Calculated properties

LaZn4 in Cmcm, r2SCAN structure, axes c < a < b by r2SCAN + spin-orbit coupling + Boltzmann transport with a constant mean free path (remark: not checked against measurements) => transverse orbital magnetoresistance Δρ/ρ (averaged over three axes, with field times mean free path at 100 T nm) 3.3 %, transverse orbital magnetoresistance Δρ/ρ (averaged over three axes, with field times mean free path at 1000 T nm) 57 %, longitudinal orbital magnetoresistance Δρ/ρ (averaged over three axes, with field times mean free path at 100 T nm) 1.3 %, longitudinal orbital magnetoresistance Δρ/ρ (averaged over three axes, with field times mean free path at 1000 T nm) 18 %
SiOₓ (amorphous, x = 1.75, cell formula Si40O70), one Ar atom by transition-state theory on PBE0-D3(BJ) on r2SCAN+rVV10 geometries (remark: not checked against measurements; the glass is a bond-switching model; may hold only below about 10^5 Pa; uncertain by an order of magnitude or more; a real film may be far more permeable) => log10 of the permeability in mol/(m s Pa) (dilute gas, 25 °C, median over 5 cells) -36.0
Cl-terminated Si0.5Ge0.5(100)-(2×1) (one Cl per dimer atom), SiH4 adsorbed, in-plane cell area 1.22 nm², pressure of the gas 10 Pa by transition-state theory on ωB97M-V//r2SCAN+rVV10 (remark: not checked against measurements; one random arrangement of the alloy) => log10 of the equilibrium fractional coverage by the intact molecule, ignoring reactions (250 °C) -8.0
amorphous In-Ga-Zn-O (In:Ga:Zn = 1:4:1), O atom (bonded to 1 In and 2 Ga; 3.70 Å from the defect) at an O vacancy (charge +2; the missing O was bonded to 2 In and 1 Ga; nearest metals Ga at 2.2 Å, In at 2.5 Å, In at 2.6 Å, Ga at 3.1 Å and In at 3.4 Å) by DFT-r2SCAN (remark: not checked against measurements; a learned potential made the glass; without the cell's charged background, about 0.2 eV higher per unit of positive charge; with the core hole its sign may differ) => initial-state O 1s binding-energy shift (relative to its element's mean in the defect-free film) 0.35 eV, initial-state O 1s binding-energy shift (relative to the same atom without the defect) 0.17 eV
amorphous SiO2 with 4.1 OH per nm², MoO2Cl2 adsorbed on a full inhibitor layer of methanesulfonic acid (bound by MeSO3H + OH* → CH3SO3* + H2O; 3.4 per nm²), 1.45 nm² cell, gas at 10 Pa by transition-state theory on HSE06-D3(BJ)//r2SCAN+rVV10 (remark: not checked against measurements; one patch of a glass that a learned potential made; the slab has a lower form; with estimated vibrations) => log10 of the equilibrium fractional coverage by the intact molecule, ignoring reactions (400 °C) -8.0
clean surface of InGaZnO4 in the amorphous phase, Xe atom (bonded to Zn of the surface) of reacted XeF2 (split into Xe (on Zn) and 2 × F (on Ga)), adsorbate coverage of 0.86 per nm² by PBEsol ΔSCF on r2SCAN+rVV10 geometries (remark: its lab check passed, but had no case like this; one small patch, and a learned potential made the glass; other products may be lower) => core-level Xe 3d5/2 binding energy (from the vacuum level of the adsorbate-free surface, calibrated to one measured line) 676.51 eV
surface step NH3* + F* → NH2* + HF* on the (211) face of rhodium by optB88-vdW//rev-vdW-DF2 (remark: not checked against measurements) => reaction energy (each species adsorbed separately) 0.34 eV
transition state of the gas-phase abstraction Ru(PhEt)(chd) + OH → Ru(cyclo[CH2CHCHCHCHCH])(PhEt) + H2O, doublet path; PhEt: ethylbenzene, chd: 1,3-cyclohexadiene by ωB97X-D3(BJ) => magnitude of the imaginary frequency 1638 cm-1, Ru-O distance (additional bond between the two reactants) 2.12 Å, Ru-O Mayer bond order (additional bond between the two reactants) 0.47, total Hirshfeld charge on the first reactant's atoms 0.16 e, net spin population on the first reactant's atoms 0.92